With HISS, we obtain for interstitial O near the a-HfO₂/a-In₂O₃ interface (1.1 Å into the amorphous In2O3 from interface 2, bonded to 2 In + 1 O at charge +2, bonded to 1 Hf + 3 In at charge -2) (remark: one site in one model; shallow levels aren't counted; includes a wider rearrangement of the stack; the defect moves or rebonds away from this site; its depth differs with its charge) an energetically favored charge state with the Fermi level at the top of the valence band of amorphous In₂O₃ of 2 e and a most stable charge state when E_F lies at the CBM of a-In₂O₃ of -2 e. Calculations on MoCl₄ + Si₂Cl₆ → Mo(SiCl₃)Cl₃ + SiCl₄ (silylation, gas phase) with transition-state theory with Eckart tunneling on ωB97M-V//ωB97X-D3(BJ) (remark: not checked against measurements) yield a log10 k at 100 °C (high-pressure limit, k in cm³ molecule⁻¹ s⁻¹) of -41.1, a log10 k at 200 °C (high-pressure limit, k in cm³ molecule⁻¹ s⁻¹) of -35.7, a log10 k at 300 °C (high-pressure limit, k in cm³ molecule⁻¹ s⁻¹) of -32.1 and a log10 k at 400 °C (high-pressure limit, k in cm³ molecule⁻¹ s⁻¹) of -29.5. Calculations on the removal of one surface atom as GeF2(g) on (2×1)-reconstructed Ge(100) with one Cl on every dimer atom after Cl→F exchange of 6.3 per nm² (surface area of 1.28 nm² per cell) with HSE06//r²SCAN+rVV10 (remark: not checked against measurements; an upper bound) yield a ΔE_removal at the most favorable site found, with any ligands drawn from the surface of 2.62 eV. Calculations on a single Sb adatom on bare Ti-terminated TiN(111) with transition-state theory on r²SCAN+rVV10 with rev-vdW-DF2's prefactor (remark: this method missed its lab check on barriers; the program warned about an electronic state; the slab's magnetism may be an artefact) yield a hopping rate per path in the easiest direction at 25 °C of 5.3e+09 s⁻¹, a hopping rate per path in the easiest direction at 100 °C of 1.6e+10 s⁻¹ and a hopping rate per path in the easiest direction at 250 °C of 5.6e+10 s⁻¹. Calculations on O on S's site next to Ti on Mo's site in 2H-MoS2 (space group P63/mmc) (2H polytype, at the measured lattice, charge -2, atom: O with 1 Ti at 2.02 Å and 2 Mo at 2.06 Å, part of the defect) with r²SCAN ΔSCF (remark: such values missed their lab check) yield an O 1s core-level shift with respect to O_S in the 0 charge state of -1.27 eV, an O 1s BE shift due to initial-state effects, relative to the O-on-S defect at q = 0 of -1.35 eV and a core-hole screening contribution to the O 1s binding-energy shift with respect to substitutional O_S with charge 0 of 0.08 eV. Calculations on gaseous Pt(CO)3 (name: tricarbonylplatinum) with CCSD(T)//ωB97X-D3(BJ) yield an adiabatic ionisation potential (AIP) of 8.45 eV. Calculations on Y on Hf's site next to a vacancy of O in HfZrO4 (space group Pc) (polar orthorhombic phase, Hf and Zr in alternate (001) planes, charge 0, spin 1/2, on the O site with 2 Hf and 1 Zr at a mean 2.11 Å, about C1 symmetry) with HSE yield a summed spin population Σρ(Hf) of 0.15 electrons, a summed spin population Σρ(O) of 0.34 electrons, a summed spin population Σρ(Y) of 0.19 electrons and a summed spin population Σρ(Zr) of 0.31 electrons. Calculations on the recoil ejection of H from the surface of (0001) surface of α-quartz SiO₂, originally bare and siloxane-terminated, then dosed with 7.0 HCl per nm² (kick along the outward normal to the H atom and not to its ligands, which has 1 H-Cl bond to the surface or its ligands and lies 0.05 Å below the highest atom, 1.44 nm² cell at 0 K, one trajectory after a recoil of 6.211 eV, the departing fragment being the kicked atoms with any ligands that hung on them, less any that have broken away) with r²SCAN molecular dynamics yield a maximum backward pull on the departing fragment of 0.12 eV/Å and a Δz at F_max for the departing fragment of 0.03 angstrom. With r²SCAN, we obtain for the Cl dopant at the O site of amorphous In-Zn-O with cation ratio In:Zn = 5:1 (E_F at the conduction band edge, referenced to half the total energies of Cl₂ and O₂) (remark: a learned potential made the glass; not checked against measurements; some sites trap no further electrons) a std. dev. of formation energy over sites, q = +1 of 0.36 eV. Calculations on Rh impurity in pentatitanium trisilicide (Ti₅Si₃) (space group P6₃/mcm, #193) (element-rich limits at μ_i = μ_i(pure element) or where a vacancy formation energy reaches zero, other compounds neglected) with r²SCAN (remark: not checked against measurements; this route is in doubt) yield an equilibrium E_a for interstitial diffusion from the ground-state site, Ti-rich of 1.85 eV and an equilibrium E_a for interstitial diffusion from the ground-state site, Si-rich of 2.19 eV. Calculations on the reaction Cl* + H* → HCl(g) (recombinative desorption) at two bonded surface atoms (Al-Cl and As-H) on otherwise adsorbate-free AlAs(110) (in-plane supercell area of 1.36 nm²) with r²SCAN+rVV10 (remark: its k-points omit Γ, so the gap may be too wide) yield a slab LUMO energy relative to vacuum after the reaction step (any gaseous product removed) of -3.96 eV. With DD-PBE0 on HSE06 geometries, we obtain for a mercury atom occupying a hafnium lattice site (Hg_Hf) in monoclinic hafnia (space group P2₁/c, #14) (charge -3, spin 1/2, about C1 symmetry, nucleus: O with 3 Hf at 2.03 to 2.15 Å, 2.55 Å from the atom with the most spin) (remark: this charge is never the stable one) a ¹⁷O Fermi contact term of -67.5 MHz, an anisotropic ¹⁷O hyperfine coupling constant b (A∥ = a + 2b) of -4.90 MHz, a ¹⁷O quadrupole coupling constant of -0.80 MHz and a spin-up minus spin-down electron count in the atom's Voronoi cell of 0.057 electrons. With r²SCAN+rVV10, we obtain for a Ta_HfV_S defect pair in a free-standing 1T-HfS₂ monolayer (remark: depends on the cell's size; not checked against measurements) a formation energy when neutral (from bcc Ta, hcp Hf and α-S) of 6.04 eV. With harmonic transition-state theory on r²SCAN+rVV10//rev-vdW-DF2, we obtain for the reaction CH₃CH(CH₃)OH* → CH₃C(CH₃)OH* + H* on Ru(0001) precovered with 1.3 DMBD per nm² (1.59 nm² cell, dmbd: 2,3-dimethylbutadiene) (remark: the same calculation in rev-vdW-DF2 missed its lab check on clean surfaces' barriers; any barrier to entering the layer is left out; may be too fast, as any rise to the separated fragments isn't counted) a log10(reaction probability per collision from the gas) at 300 °C, site blocking by the layer ignored of -1.7. With r²SCAN+rVV10, we obtain for the reaction Zn(OiPr)* + F* → Zn vacancy + ZnF(OiPr)(g) at a top Zn atom (originally bonded to 5 F) on ZnF2(110) (1.65 nm² cell) (remark: not checked against measurements) an energy required for desorption of the etch product of 4.62 eV. Calculations on ZnEt2 adsorbed on bare tetragonal SrTiO3(001), SrO-ended (coverage 0.83 per nm², intact) with ωB97M-V//r²SCAN+rVV10 (remark: not checked against measurements; the real surface's reconstruction is left out) yield an adsorption energy E_ads (negative = exothermic) of -1.55 eV. Calculations on an N atom (bonded to 2 C and Hf, and to Al of the surface) of intact adsorbed Hf(NMe2)4 on AlN(10-10), with one F on each top Al and one H on each top N (coverage = 1.08/nm2) with r²SCAN ΔSCF on r²SCAN+rVV10 geometries (remark: not checked against measurements) yield a N 1s XPS chemical shift vs. N bonded to 2 C and one Hf in gaseous tetrakis(dimethylamido)hafnium of 1.10 eV, an initial-state component of the N 1s XPS chemical shift with respect to N bonded to 2 C and Hf in gaseous tetrakis(dimethylamido)hafnium of 2.07 eV and a core-hole screening contribution to the N 1s core-level shift with respect to N bound to 2 C and Hf in gas-phase TDMAH of -0.97 eV. With r²SCAN+rVV10, we obtain for the etch step *InF4 + HCl(g) → *InF4-Cl + H (on 1 F) (HCl splitting its H-Cl bond) on fluorinated bixbyite In2O3(111), with 10.1 F per nm² (1.78 nm² cell) (remark: one edge is a state of the slab's back; the surface has many forms, and lower ones may exist) a highest occupied level of the slab relative to the vacuum level before reaction of -7.67 eV and a lowest unoccupied level of the slab relative to the vacuum level before reaction of -6.16 eV. Calculations on an F atom (bonded to Mo; F-Mo 1.85 Å) of intact adsorbed MoF6 on bare wurtzite ZnO(10-10) (coverage 0.75 per nm²) with r²SCAN on r²SCAN+rVV10 geometries (remark: at best metastable, as a reacted form is lower; a bond of the surface opens) yield a Bader effective charge of fluorine in the ground state of -0.55 e. With ωB97M-V//ωB97X-D3(BJ), we obtain for the gas-phase ligand exchange SiHCl3 + SiH4 → SiH2Cl2 + SiH3Cl (remark: not checked against measurements) a ΔH of reaction at 298 K of 8.0 kJ mol⁻¹, a ΔG_rxn (100 °C, 1 bar) of 1.0 kJ mol⁻¹, a ΔG_rxn (200 °C, 1 bar) of -0.9 kJ mol⁻¹, a ΔG_rxn (300 °C, 1 bar) of -2.6 kJ mol⁻¹ and a ΔG_rxn (400 °C, 1 bar) of -4.4 kJ mol⁻¹. Calculations on the band of the bend of CH bonded to two C and Ir (the 3rd highest in wavenumber of 6 such; one mode per cell) at the reacting site after the step Pt(MeCp)Me3 → Pt(MeCp)Me2* + Me* on clean (111) surface of iridium (in-plane cell area of 1.0 nm²) with r²SCAN+rVV10 (remark: such values missed their lab check in r2SCAN+rVV10; other bonds also changed, which the equation doesn't show; the product may have lower forms) yield a harmonic vibrational wavenumber ν̃ of 1171 1/cm. Calculations on a zero-bias MIM junction of FE Hf₀.₅Zr₀.₅O₂(001) (Pca2_1) with W(110) on both sides (8 cation planes thick, ordered alloy, bcc W strained to fit the film, abrupt single-domain model, polarization counted from cubic fluorite, with Ti in place of the metal of the electrode's first plane at its top interface, at the bottom electrode) with r²SCAN+rVV10 (remark: this method missed its lab check; a band edge is near the Fermi level in r2SCAN+rVV10, so carriers may spill into the film; includes any change in the interface's bonding) yield an effective screening length of the metal–ferroelectric interface of -0.058 angstrom. Calculations on an O atom (bonded to 3 Ga; 3.20 Å from the defect) at interstitial H (charge -1; as a hydroxyl; nearest metals Ga at 2.4 Å, Ga at 2.7 Å, Ga at 2.7 Å, Zn at 2.7 Å and Zn at 2.7 Å) in amorphous In-Ga-Zn-O (In:Ga:Zn = 1:3:2) with HSE06 on r²SCAN geometries (remark: such values missed their lab check; a learned potential made the glass; metals trap two of the electrons, and in HSE06 such forms are almost never as stable as charge +1; includes a lasting rearrangement of the glass) yield a ¹⁷O QCC (C_Q) of 5.67 MHz. With r²SCAN, we obtain for interstitial W in monoclinic ZrO2 (space group P21/c) (remark: the spin is unsure; a lower state may be missing) a number of singly occupied orbitals in the -1 charge state of 1 and a number of singly occupied orbitals in the -2 charge state of 0.0. Calculations on a Ga atom (neighbours O at 1.83, 1.85 and 1.87 Å; H at 1.63 Å; nearest metal Zn at 2.97 Å; 1.63 Å from the defect) at an O vacancy holding two H (charge 0; as two H on metals; the missing O was bonded to 1 In, 1 Ga and 2 Zn; nearest metals Ga at 1.8 Å, Zn at 2.1 Å, In at 2.4 Å, Zn at 2.6 Å and Ga at 3.3 Å) in amorphous In-Ga-Zn oxide (In:Ga:Zn = 1:1:4) with LAK on r²SCAN geometries (remark: such values missed their lab check; a learned potential made the glass; the sign means little, as η is near 1) yield a ⁷¹Ga quadrupolar coupling constant C_Q of -6.1 MHz and a η (EFG) of 0.90. With optB88-vdW//rev-vdW-DF2, we obtain for Si₃H₈ coadsorbed with a pre-existing acetylacetonate adlayer (2.6 acac per nm²) on a Co/Si-terminated CoSi(100) slab (1.56 nm² cell, acac: acetylacetonate) (remark: the same calculation in rev-vdW-DF2 missed its lab check on clean surfaces; an adsorbate has partly split; it may split as it lands) an E_ads (negative if bound) of -1.42 eV. Calculations on the hydrogen–sodium complex (Hᵢ–Na_Cd) in cubic cadmium telluride (charge state 0, C_3v symmetry) with HSE06 at r²SCAN's lattice yield a length of the H–Te bond at the defect center in a supercell of 64 lattice sites with single-k-point sampling of 1.661 angstrom and a mean bond length d_Na–Te from the defect Na to its 3 nearest Te atoms (64-atom host supercell, 1×1×1 k-mesh) of 2.977 angstrom. Calculations on Hf-on-Zn substitutional defect near the amorphous HfO₂/amorphous InGaZn₄O₇ heterointerface (a-InGaZn₄O₇ side, 2.1 Å from interface 1, site with 4 O nearest neighbors) with TASK (remark: one site in one model; shallow levels aren't counted) yield an equilibrium charge state over the entire bandgap of amorphous InGaZn₄O₇ of 2 e. Calculations on the removal of one surface atom as CF(g) on initially bare diamond(100), with symmetric dimers (2×1), after adsorbing 15.8 HF per nm² (surface area of 1.01 nm² per cell) with HSE06//r²SCAN+rVV10 (remark: not checked against measurements; an upper bound; r2SCAN+rVV10's magnetism here may be an artefact) yield a ΔE_removal at the most favorable site found, with any ligands drawn from the surface of 9.27 eV. With ωB97M-V//ωB97X-D3(BJ), we obtain for the gas-phase dissociation Y(OH)(OEt)2⁺ → Y(OH)(OEt)⁺ + OEt (remark: not checked against measurements; a structure keeps a stray imaginary mode) a dissociation energy (T = 0 K) of 1.60 eV. Calculations on lone niobium adatom on suspended monolayer 1H-WSe₂ with one oxygen dopant replacing an Se atom of the upper face with r²SCAN+rVV10 (remark: not checked against measurements; the highest hop lies on one face, not in the crossing; assumes that the spin changes freely; at its deepest site the atom has taken the place of one W, which it pushed off; a lower state that displaces an atom of the sheet isn't counted) yield a ΔE‡ for passage through the sheet from the most stable site of 1.86 eV. Calculations on H₂O on Al/Co-terminated CoAl(110) with 6.6 preadsorbed AlCl per nm² (in-plane cell area 0.91 nm²) with RPBE//rev-vdW-DF2 (remark: the same calculation in rev-vdW-DF2 missed its lab check on clean surfaces; an adsorbed state may be short-lived) yield an E_ads (negative if bound) of 0.13 eV and an adsorption energy difference from the bare surface (positive if weaker) of 0.25 eV.